{"compound": "c-silicon", "system": "Pt–O defect pair (Pt_Si–O_i), charge +1, spin 1/2, about Cs symmetry, nucleus: Si with 4 Si at 2.35 to 2.37 Å, 5.89 Å from the atom with the most spin, mean of 2 alike", "method": "r²SCAN on HSE06 geometries", "remark": "probably depends on the cell's size; the isotropic part lacks core polarization", "isotropic HFCC of ²⁹Si [MHz]": -5.92, "anisotropic ²⁹Si hyperfine constant b (A∥ = a + 2b) [MHz]": -1.83}
{"compound": "4H-SiC", "space_group": "P63mc", "system": "Co on Si's site, 4H polytype, charge -2, spin 3/2, on the hexagonal site of Si, about C3v symmetry, nucleus: Si with 4 C at 1.82 to 1.91 Å, 3.07 Å from the atom with the most spin, mean of 3 alike", "method": "r²SCAN on HSE06 geometries", "remark": "the isotropic part lacks core polarization", "isotropic HFCC of ²⁹Si [MHz]": -4.47, "anisotropic ²⁹Si hyperfine constant b (A∥ = a + 2b) [MHz]": -0.51}
{"compound": "β-silicon nitride", "space_group": "P63/m", "system": "C–vacancy defect pair (C_Si–V_N), charge 0, spin 1/2, on the N site with 3 Si at a mean 1.73 Å, about Cs symmetry, nucleus: Si with 4 N at 1.72 to 1.78 Å, 2.83 Å from the atom with the most spin, mean of 2 alike", "method": "r²SCAN on HSE06 geometries", "remark": "the isotropic part lacks core polarization", "isotropic HFCC of ²⁹Si [MHz]": -23.5, "anisotropic ²⁹Si hyperfine constant b (A∥ = a + 2b) [MHz]": -1.70}
{"compound": "low quartz (silicon dioxide)", "system": "Fe substituting for Si, charge +1, spin 3/2, about C2 symmetry, nucleus: Si with 4 O at 1.60 to 1.69 Å, 3.13 Å from the atom with the most spin, mean of 2 alike", "method": "r²SCAN on HSE06 geometries", "remark": "the isotropic part lacks core polarization", "isotropic HFCC of ²⁹Si [MHz]": -6.24, "anisotropic ²⁹Si hyperfine constant b (A∥ = a + 2b) [MHz]": -0.93}
{"compound": "Si2N2O (disilicon dinitride oxide)", "space_group": "Cmc21", "system": "Si-site vacancy, charge +1, spin 1/2, about C1 symmetry, nucleus: Si with 1 O at 1.62 Å and 3 N at 1.72 to 1.73 Å, 4.3 Å from the atom with the most spin", "method": "PBEsol on HSE06 geometries", "remark": "the state is in doubt; the isotropic part lacks core polarization", "isotropic HFCC of ²⁹Si [MHz]": 2.21, "anisotropic ²⁹Si hyperfine constant b (A∥ = a + 2b) [MHz]": -0.14}